Computed values

| Formula | System | Functional | Remark | Result |
|---|---|---|---|---|
| isomerization of adsorbed cyclo[SiSiSi] to adsorbed open-chain SiSiSi on the (321) surface of molybdenum | - | harmonic transition-state theory on RPBE//rev-vdW-DF2 | an adsorbate's atoms are at most weakly bonded to each other; the saddle has no imaginary mode on a rigid slab | log10(kf/s⁻¹) at 200 °C 10.9; log10(kf/s⁻¹) at 300 °C 11.2; log10(kf/s⁻¹) at 400 °C 11.4; log10 of the reverse rate constant in s⁻¹ at 300 °C -1.4 |
| reaction Rh(MeCp)(chd)* + O* → Rh(cyclo[C(CH2)CHCHCHCH])(chd)* + OH* on Rh(111) | chd: 1,3-cyclohexadiene | harmonic transition-state theory on rev-vdW-DF2 | this method missed its lab check on barriers | common logarithm of the rate constant of the forward reaction in s⁻¹ per site, at 200 °C and unit coverages 2.3; common logarithm of the rate constant of the forward reaction in s⁻¹ per site, at 300 °C and unit coverages 4.1; common logarithm of the rate constant of the forward reaction in s⁻¹ per site, at 400 °C and unit coverages 5.4; common logarithm of the rate constant of the back reaction in s⁻¹ per site, at 300 °C and unit coverages -11.8 |
| the reaction acac* → CH3C(O)CHC(CH2)O* + H* on Co(0001) | acac: acetylacetonate | harmonic transition-state theory on optB88-vdW//rev-vdW-DF2 | the same calculation in rev-vdW-DF2 missed its lab check on barriers | log10(kf/s⁻¹) at 200 °C 4.8; log10(kf/s⁻¹) at 300 °C 6.3; log10(kf/s⁻¹) at 400 °C 7.4; common logarithm of the rate constant of the back reaction in s⁻¹ per site, at 300 °C and unit coverages 5.4 |
| Ta(NH)Br* → TaNBr* + H* on the N-terminated ε-TaN(10-11) surface | - | harmonic transition-state theory on r2SCAN+rVV10//rev-vdW-DF2 | the same calculation in rev-vdW-DF2 missed its lab check on barriers | log10(kf/s⁻¹) at 200 °C 5.2; log10(kf/s⁻¹) at 300 °C 6.6; log10(kf/s⁻¹) at 400 °C 7.5; common logarithm of the rate constant of the back reaction in s⁻¹ per site, at 300 °C and unit coverages -0.1 |
| reaction Si2* → 2 Si* on Co/Si-terminated CoSi(100) | - | harmonic transition-state theory on RPBE//rev-vdW-DF2 | the saddle has no imaginary mode on a rigid slab | log10(kf/s⁻¹) at 200 °C 9.5; log10(kf/s⁻¹) at 300 °C 10.1; log10(kf/s⁻¹) at 400 °C 10.5; common logarithm of the rate constant of the back reaction in s⁻¹ per site, at 300 °C and unit coverages 12.9 |
| CH3CH(O)CH2NCH* -> CH3CH(O)CH2NC* + H* on δ-Ni2Si(100) with Ni termination, in the b < a < c setting | - | harmonic transition-state theory on rev-vdW-DF2 | this method missed its lab check on barriers | log10(kf/s⁻¹) at 200 °C 4.8; log10(kf/s⁻¹) at 300 °C 6.4; log10(kf/s⁻¹) at 400 °C 7.5; common logarithm of the rate constant of the back reaction in s⁻¹ per site, at 300 °C and unit coverages 7.0 |
| CH2CHO* → CH2CO* + H* on Ru(0001) | - | harmonic transition-state theory on RPBE//rev-vdW-DF2 | - | log10(kf/s⁻¹) at 200 °C 12.6; log10(kf/s⁻¹) at 300 °C 12.8; log10(kf/s⁻¹) at 400 °C 12.9; common logarithm of the rate constant of the back reaction in s⁻¹ per site, at 300 °C and unit coverages 8.7 |
| cleavage of CH3C* into CH3* and adsorbed carbon on θ-CuAl2(001) terminated by Al | - | harmonic transition-state theory on r2SCAN+rVV10//rev-vdW-DF2 | the same calculation in rev-vdW-DF2 missed its lab check on barriers | log10(kf/s⁻¹) at 200 °C -7.8; log10(kf/s⁻¹) at 300 °C -4.0; log10(kf/s⁻¹) at 400 °C -1.4; common logarithm of the rate constant of the back reaction in s⁻¹ per site, at 300 °C and unit coverages 0.8 |